pristine Al(111), surface Al atom (bonded to 6 Al, and to F of the adsorbate; 0.3 Å above the adsorbate-free surface's top heavy atom) beside reacted SF6 (split into F3S (with no bond to the surface) and 3 × F (on Al)), surface concentration Γ = 0.91 nm⁻²; r²SCAN on r²SCAN+rVV10 geometries (remark: other products may be lower); Al Bader charge (ground state): 1.02 e; Bader atomic charge q(Al) in the core-hole final state, hole charge counted: -0.21 e
wurtzite AlN (space group P63mc), Mg on Al's site next to Y on Al's site, charge -1; r²SCAN; Bader charge on a single Al atom at 3.7 Å from the defect centre: 2.39 e; average Bader charge of 2 Al atoms 4.1 Å from the defect center: 2.40 e; Bader charge on a single N atom at 4.3 Å from the defect centre: -2.41 e; average Bader charge of 2 Al atoms 4.3 Å from the defect center: 2.40 e